compound & system & theory & remark & result \\
\hline
Si(110) covered with hydrogen except at the reacting site & band of the bend of SiH bonded to three Si (2 modes per cell) at the reacting site after the step SiH3* → SiH* + H2(g) (at two bonded surface atoms (Ge-SiH3 and Ge-H)), 1.3 nm² surface cell & rev-vdW-DF2 & not checked against measurements; the product may have lower forms & IR band intensity per simulation cell (electric field along the surface normal) 1.5 km/mol \\
α-cristobalite SiO2(101) with 4.9 NH2 per nm² & band of the twist of NH2 bonded to Hf and Si (mixed with the wag of NH2 bonded to Hf and Si; the lower in wavenumber of 2 such; one mode per cell) at the reacting site after the step N-H* + HfCl4 → N-HfCl3* + HCl, 1.6 nm² cell & PBEsol & not checked against measurements; one of several forms of this termination; the product may have lower forms; rough, from few k-points & total in-plane IR intensity per cell (both components added) 110 km/mol \\